{"compound": "chromic fluoride", "space_group": "R-3c, no. 167", "system": "sulfur atom occupying a fluorine lattice site (SF), 1 of 24 replaced", "method": "PBE", "ΔE_sub [eV]": 4.35}
{"compound": "BaCu2PAs", "space_group": "I4mm", "system": "Sb substituting for As, 1 in 5", "method": "optB88-vdW", "remark": "doubtful: it includes the strain energy of another functional's geometry", "ΔE_sub [eV]": 0.49}
{"compound": "HfSiO", "space_group": "P4/nmm, no. 129", "system": "selenium atom occupying an oxygen lattice site (SeO), 1 of 8 replaced", "method": "PBE", "remark": "doubtful: it includes the strain energy of another functional's geometry", "ΔE_sub [eV]": 3.67}
{"compound": "GaAlN2", "space_group": "Cm", "system": "Cd substituting for Al (site 2 of 3), 1 in 9", "method": "r2SCAN", "ΔE_sub [eV]": 6.09}
{"compound": "Ti2ZrCN2", "space_group": "I4mm, no. 107", "system": "sulfur atom occupying a nitrogen lattice site (SN) (next to 2 Ti and 4 Zr), 1 of 10 replaced", "method": "PET-OMat-S (machine-learned potential)", "ΔE_sub [eV]": 2.91}
{"compound": "C", "space_group": "I41/amd", "system": "O substituting for C, under -1% of biaxial strain in the (001) plane, 1 in 32", "method": "MACE-MPA-0 (machine-learned potential)", "ΔE_sub [eV]": 3.35}
{"compound": "HfZrO4", "space_group": "P-4m2", "system": "F substituting for O (next to 2 Zr), 1 in 16", "method": "SevenNet-0 (machine-learned potential)", "ΔE_sub [eV]": 0.74}
{"compound": "AlGa3As4", "space_group": "Pm-3m", "system": "Cd substituting for Al, 1 in 4", "method": "PBEsol", "ΔE_sub [eV]": 0.63}
{"compound": "ordered Hf1.5Ti0.5CN", "space_group": "P4mm, no. 99", "system": "sulfur atom occupying a nitrogen lattice site (SN) (next to 2 Hf and 4 Ti), 1 of 8 replaced", "method": "r2SCAN", "ΔE_sub [eV]": 1.21}
{"compound": "La2IrAgSb2", "space_group": "R3m", "system": "Pb substituting for Ag, 1 in 4", "method": "PET-OMat-S+D3(BJ) (machine-learned potential)", "ΔE_sub [eV]": 1.55}
{"compound": "orthorhombic perovskite lanthanum scandium oxide", "system": "bismuth atom occupying a lanthanum lattice site (BiLa), 1 of 8 replaced", "method": "LDA", "remark": "doubtful: it includes the strain energy of another functional's geometry", "ΔE_sub [eV]": 6.08}
{"compound": "ordered Sn0.375Si0.625", "space_group": "P3m1, no. 156", "system": "magnesium atom occupying a silicon lattice site (MgSi) (site 3 of 5), 1 of 20 replaced", "method": "r2SCAN", "ΔE_sub [eV]": 1.13}
{"compound": "Zr2TiSiO8", "space_group": "I-4m2, no. 119", "system": "antimony atom occupying a titanium lattice site (SbTi), 1 of 4 replaced", "method": "PBE", "remark": "doubtful", "ΔE_sub [eV]": 7.30}
{"compound": "YInN2", "space_group": "Imm2, no. 44", "system": "cadmium atom occupying an yttrium lattice site (CdY) (site 3 of 4), 1 of 8 replaced", "method": "PBE", "ΔE_sub [eV]": 5.38}
{"compound": "Na3Ag2Cl5", "space_group": "C2/m, no. 12", "system": "bromine atom occupying a chlorine lattice site (BrCl) (site 1 of 3), 1 of 15 replaced", "method": "PBE", "ΔE_sub [eV]": 0.41}
{"compound": "Al2CTe", "space_group": "R3m, no. 160", "system": "gallium atom occupying an aluminum lattice site (GaAl) (4-fold site), 1 of 32 replaced", "method": "LDA", "remark": "doubtful: it includes the strain energy of another functional's geometry", "ΔE_sub [eV]": 0.52}
{"compound": "ordered Hf0.4Zr0.2Ti0.4N", "space_group": "R3m, no. 160", "system": "tantalum atom occupying a zirconium lattice site (TaZr), 1 of 4 replaced", "method": "MACE-MPA-0 (machine-learned potential)", "ΔE_sub [eV]": 1.40}
{"compound": "PbCl2-type barium dibromide", "system": "iodine atom occupying a bromine lattice site (IBr) (3-fold site), 1 of 16 replaced", "method": "SevenNet-0+D3(BJ) (machine-learned potential)", "ΔE_sub [eV]": 0.48}
{"compound": "TiWC", "space_group": "P3m1", "system": "Mg substituting for Ti, 1 in 9", "method": "PET-OMat-S (machine-learned potential)", "ΔE_sub [eV]": 2.41}
{"compound": "InGaAl2O6", "space_group": "R3", "system": "Zn substituting for Ga, 1 in 4", "method": "SevenNet-l3i5 (machine-learned potential)", "ΔE_sub [eV]": 2.12}
{"compound": "ordered Sn0.25Ge0.75", "space_group": "R3m, no. 160", "system": "bismuth atom occupying a germanium lattice site (BiGe) (next to 1 Ge and 3 Sn), 1 of 21 replaced", "method": "PET-OMat-S (machine-learned potential)", "ΔE_sub [eV]": 0.71}
{"compound": "Pb7S5Te2", "space_group": "P-1, no. 2", "system": "lithium atom occupying a lead lattice site (LiPb) (next to 5 S and 1 Te), 1 of 14 replaced", "method": "PBE", "remark": "doubtful: it includes the strain energy of another functional's geometry", "ΔE_sub [eV]": -0.38}
{"compound": "HfTaN2", "space_group": "P-6m2, no. 187", "system": "oxygen atom occupying a nitrogen lattice site (ON), 1 of 18 replaced", "method": "SevenNet-0 (machine-learned potential)", "ΔE_sub [eV]": -0.51}
{"compound": "ordered Mg0.6Zn0.4O", "space_group": "I4/mmm, no. 139", "system": "bismuth atom occupying a magnesium lattice site (BiMg) (site 1 of 2), 1 of 15 replaced", "method": "PBE+D3", "remark": "doubtful: it includes the strain energy of another functional's geometry", "ΔE_sub [eV]": 6.81}
{"compound": "Cd3Hg3Se2Te4", "space_group": "P1", "system": "Au substituting for Hg (site 1 of 3), 1 in 6", "method": "LDA", "remark": "doubtful: it includes the strain energy of another functional's geometry", "ΔE_sub [eV]": 0.59}
{"compound": "TiAgZn3P4", "space_group": "P-43m", "system": "S substituting for P, 1 in 16", "method": "PBE", "ΔE_sub [eV]": -1.55}
{"compound": "epsilon-cobalt monosilicide", "system": "indium atom occupying a silicon lattice site (InSi), 1 of 16 replaced", "method": "r2SCAN", "remark": "doubtful: it includes the strain energy of another functional's geometry", "ΔE_sub [eV]": 2.69}
{"compound": "Ru3IrNi2Al6", "space_group": "P4mm, no. 99", "system": "copper atom occupying a nickel lattice site (CuNi) (site 2 of 2), 1 of 4 replaced", "method": "SevenNet-l3i5 (machine-learned potential)", "ΔE_sub [eV]": 0.77}
{"compound": "ordered In0.5Sc0.5N", "space_group": "Cm, no. 8", "system": "germanium atom occupying a nitrogen lattice site (GeN) (site 2 of 6), 1 of 18 replaced", "method": "MACE-MPA-0 (machine-learned potential)", "ΔE_sub [eV]": 2.62}
{"compound": "Ba3HfZr2O9", "space_group": "P4/mmm", "system": "Pb substituting for Ba (site 1 of 2), 1 in 6", "method": "PET-OMat-S (machine-learned potential)", "ΔE_sub [eV]": 4.00}
{"compound": "Zr2TaNbN4", "space_group": "Pmm2", "system": "Ti substituting for Nb, 1 in 4", "method": "r2SCAN", "ΔE_sub [eV]": -0.87}
{"compound": "Sn2GeSiO8", "space_group": "Imm2", "system": "In substituting for Sn (site 1 of 2), 1 in 8", "method": "PBEsol", "ΔE_sub [eV]": 2.28}